Computed values

compound, space group, system, theory, result
NaLiGeF6, P312, -, r²SCAN+D3(BJ)-ATM, E_f -2.97 eV/atom
SrMgNiGa, R3m, -, rVV10, density of states within about 0.2 eV of the Fermi energy 0.633 states/eV per atom; average electron speed at the Fermi level 4.755 10⁵ m/s
WTe2, R3m, +3% biaxial strain in the (0001) plane, rev-vdW-DF2, "E_strained − E_unstrained 19.38 meV atom⁻¹; average in-plane normal stress (+ tensile, − compressive) 4.026 GPa"
MgZnSi2As4, Pc, -, TASK, theoretical energy band gap 2.08 eV
Zr2Nb2CN3, Cmmm, -, MACE-MPA-0 (machine-learned potential), lowest zone-center optical phonon frequency (negative if imaginary) 37.06 cm-1
MgLuAlO4, Imma, -, r2SCAN, E_f -3.26 eV/atom
VTaGe4, C2/m, at 20 GPa, LDA (VWN), theoretical energy band gap 0.00 eV
Zr3PdCu2Al3, P-62m, -, PBEsol, "lowest zone-center optical phonon frequency (negative if imaginary) 131.8 cm-1; 300 K lattice-scattering resistivity in the basal plane 66.01 μΩ·cm; ρc (phonon-limited, 300 K) 36.05 μΩ·cm; electron-phonon interaction constant lambda 0.288; 300 K electron mean free path 5.236 nm"
TlSiS3, P-31m, -, PET-OMat-S+D3(BJ) (machine-learned potential), cell volume per atom 22.5 Å^3/atom
LaRh2PtB, P4/mmm, on the lattice of YRh2PtB, HSE06, density of states within about 0.2 eV of the Fermi energy 0.081 states/eV per atom
SrPdZnGa2, I-4m2, -, HSE06, E_f -0.57 eV/atom
CaGa2SiPN3, Cm, -, PBEsol, E_f -0.66 eV/atom